Computed values

crystal & case & theory & remark & result \\
\hline
the aqueous oxidation of the Si-Si bond of Si(OH)3-SiH2BH3⁻ (a cluster model of boron-doped silicon) by H2O2 & 3 further explicit waters, etchant at 1 mol/L, an alternative to the lowest path found, multistep oxidation & PBE0-D3(BJ)/SMD//B3LYP-D4 & this method missed its lab check & Gibbs free energy of activation ΔG‡ at 25 °C for the greatest climb from the reactants or any previously reached minimum 108.9 kJ/mol \\
OH⁻/N(CH$_{3}$)$_{4}$⁺ etching of the Ge-H bond of the Ge(GeH$_{3}$)$_{3}$-H cluster (model for Ge) in water & 3 additional explicit water molecules, 1 M preassociated etchant, direct pathway without an adduct, not the lowest pathway found & LC-ωPBE-D3(BJ)/SMD//B3LYP-D4 & this method missed its lab check; ωB97M-V's barriers for Ge and SiGe are far above those from measured etch rates & Gibbs free energy of activation ΔG‡ at 25 °C for the greatest climb from the reactants or any previously reached minimum 126.4 kJ/mol \\
NH$_{2}$O⁻-induced Si–H bond rupture in Si(SiH$_{3}$)$_{2}$F-H (a molecular model of silicon) in aqueous media & microsolvated by 3 extra waters, 1 mol/L etchant, associative route, not the most favorable path found & ωB97M-V/C-PCM//B3LYP-D4 & this method missed its lab check; rough, as a constrained structure stands in for a saddle & Gibbs free energy of activation ΔG‡ at 25 °C for the greatest climb from the reactants or any previously reached minimum 76.5 kJ/mol \\
aqueous cleavage of the In-O bond of In(OH)2(H2O)-OSn(OH)3 (a cluster model of an oxide of In, Ga, Zn or Sn, such as IGZO or ITO) by HF with H3O⁺ & with 3 extra waters treated explicitly, 1 mol L⁻¹ preassembled etchant, metal first coordinates the incoming group & r2SCAN-D4/SMD//B3LYP-D4 & this method missed its lab check; the metal has fewer neighbors than in many solids, so may react far more easily than its film; the metal may hold too few waters; ωB97M-V's barriers on metals are below measured ones; forms with a further bridge, which can be much lower, were left out & Gibbs free energy of activation ΔG‡ at 25 °C for the greatest climb from the reactants or any previously reached minimum 45.8 kJ/mol; log10 of the per-bond transition state theory rate in s⁻¹ at 25 °C with 1 M preformed etchant complex 4.8 \\